| compound | symmetry | system | functional | average outward breathing displacement of the defect's nearest neighbours [Å] | largest displacement magnitude among host-lattice atoms [Å] |
|---|---|---|---|---|---|
| MgZnO2 | Cmmm | V_Zn (q = 0) defect, periodic cell with 32 atoms | PBEsol | 0.261 | 0.346 |
| Cu4NH | P-42m | V_H (q = 0) defect, (001)-oriented, in-plane biaxial strain of +1.2%, supercell size 24 atoms | PBEsol | -0.130 | 0.130 |
| YSc2In2N5 | Cm | V_N (q = 0) defect (next to 1 In, 3 Sc and 2 Y), periodic cell with 30 atoms | PBEsol | 0.058 | 0.181 |
| BaTiO3 | Cmm2 | V_Ti (q = 0) defect, (110)-oriented, in-plane biaxial strain of +2.4%, supercell size 30 atoms | PBE | 0.316 | 0.470 |
| LiGaTe2 | R3m | V_Te (q = 0) defect (next to 3 Ga and 1 Li), periodic cell with 28 atoms | PBEsol | -0.065 | 0.158 |
| Ge2SiC | Pmn21 | V_C (q = 0) defect, periodic cell with 32 atoms | PBEsol | -0.176 | 0.323 |
| Li2AgIn | F-43m | V_Li (q = 0) defect (next to 4 In and 4 Li), periodic cell with 32 atoms | r2SCAN | -0.122 | 0.157 |
| ZnAl6SiN8 | Pm | V_N (q = 0) defect (site 5 of 6), periodic cell with 32 atoms | PBE | -0.002 | 0.105 |